Simulation summary

## SbNbBi2I2 (P-6m2)
LAK results
density of states within about 0.2 eV of the Fermi energy: 0.648 states/eV per atom

## ZnTiPt2 (Fm-3m), using the LiTiPt2 cell parameters
PBE results
density of states within about 0.2 eV of the Fermi energy: 0.678 states/eV per atom
average vF: 4.535 10⁵ m/s

## Hg2F (P-3m1)
LDA (VWN) results
density of states within about 0.2 eV of the Fermi energy: 0.253 states/eV per atom
average vF: 9.965 10⁵ m/s

## B2 ruthenium aluminide (Pm-3m)
PBE results
density of states within about 0.2 eV of the Fermi energy: 0.810 states/eV per atom
average vF: 5.412 10⁵ m/s